Zr6AuSn in Pm-3, neutral Sn-on-Zr antisite, 32-atom cell
functional: DFT (PBEsol)
density of states within about 0.4 eV of the Fermi level: 0.909 states/eV per atom

La2Ru2Ga2C in C2/m
functional: r2SCAN+SOC
density of states within about 0.2 eV of the Fermi level: 0.470 states/eV per atom

CsNdS2 in R-3m, (11-20) surface, 4.2 Å film
functional: HLE17
electron affinity: 5.12 eV

ZrCd in P4/nmm, neutral Cd-on-Zr antisite, 36-atom cell, Cd-rich
functional: DFT-LDA
remark: doubtful: it includes the strain energy of another functional's geometry
formation energy: 0.13 eV